| Formula | Space group | Case | Method | Remark | Result |
|---|---|---|---|---|---|
| orthorhombic VIr | - | - | DFT (PBEsol) | - | ΔEf -0.5 eV atom⁻¹ |
| N6 Ta1 Ti5 | C2/m | (010) surface plane, 13.5 Å slab | SOGGA | - | E_vac − EF 3.2 eV |
| MgPt2Ni | I4/mmm | (100) surface, 3.9 Å film | PBEsol+DMFT | - | highest long-lived on-site d-electron moment in the paramagnetic (PM) phase 0.297 μ_B; max. d-shell μ_inst 1.044 μ_B; quasiparticle mass renormalization 1.480 |
| CsTiTe2 | C2/c | - | hybrid DFT (HSE06) | - | ΔEf -1.1 eV atom⁻¹ |
| Co1 Ir2 Pt1 | P4mm | substitutional Al on the Co site (AlCo), substituted fraction x = 1/8 | DFT (PBEsol) | - | lattice constant a 2.694 angstrom; c 7.453 angstrom; avg. dopant–NN distance (12 neighbors) 2.659 angstrom; volume change per atom 0.670 % |
| Au1 C1 Mn2 | R-3m | - | HSE03 | - | calculated E_gap 0.0 eV |
| Co2Pd2Ni5 | C2/m | (100) surface, 15.4 Å film | DFT (r2SCAN) | - | density of states within about 0.2 eV of the Fermi energy 0.909 states/eV per atom; spin polarization around the Fermi energy -71.96 %; maximum site-projected spin moment 2.200 μ_B |
| Bi5 S8 | F-43m | substitutional Se on the S site (SeS) (3-fold site), substituted fraction x = 1/16 | DFT (PBEsol) | - | density of states within about 0.4 eV of the Fermi energy 0.377 states/eV per atom |
| Mo7 Ta1 | R-3m | - | r²SCAN+D3(BJ) | - | density of states within about 0.2 eV of the Fermi energy 0.446 states/eV per atom |
| Au1 Co1 Hf2 | P21/m | (100) surface plane, 10.0 Å slab | DFT (r2SCAN) | - | density of states within about 0.2 eV of the Fermi energy 0.849 states/eV per atom |
| Be1 Cd3 Se2 Te2 | Cmm2 | - | LAK | - | CBM effective mass 0.14 m_0 |
| Mo3 S2 Se6 W1 | Pm | neutral vacancy on the Se sublattice (VSe) (site 1 of 6), 24-atom simulation cell, with respect to the elemental phases | rVV10 | - | formation energy 2.7 eV |
| BaMgS2 | Pnma | (100) surface, 14.3 Å film | PBEsol+D3(BJ) | doubtful: it includes the strain energy of another functional's geometry | E_surf 0.9 J m⁻² |
| Pd1 Sn1 | P63/mmc | (11-20) surface plane, 6.1 Å slab | r²SCAN+SOC | doubtful: it includes the strain energy of another functional's geometry | E_surf 1.0 J m⁻² |
| Ag8 Au2 In1 | C2/m | (001) surface plane, 18.7 Å slab | HISS | - | density of states within about 0.2 eV of the Fermi energy 0.222 states/eV per atom |
| Hf1 Pt1 S12 Zr4 | C2/m | - | HSE06+D3(BJ) | doubtful: it includes the strain energy of another functional's geometry | Zr2PtS6–HfZr2S6 mixing energy (P-31m endmembers as reference) 4.178 meV atom⁻¹ |